bare W(110) slab, surface W atom (bonded to 10 W, and to 2 Cl of the adsorbate; 0.1 Å above the adsorbate-free surface's top heavy atom) beside the adsorbed product of the step MoCl3* → MoCl2* + Cl* (earlier: MoCl5 dissociates at its bond to Cl, then the fragment gives Cl to the face), surface coverage 0.88 nm⁻²; RPBE ΔSCF on r²SCAN+rVV10 geometries (remark: its lab check passed, but had no case like this; one Cl had left the Mo atom beforehand, which the equation doesn't show; the product may have lower forms); BE(W 4f7/2) relative to the Fermi edge with single-line experimental calibration 31.46 eV; XPS chemical shift of W 4f7/2 from the substrate component 0.07 eV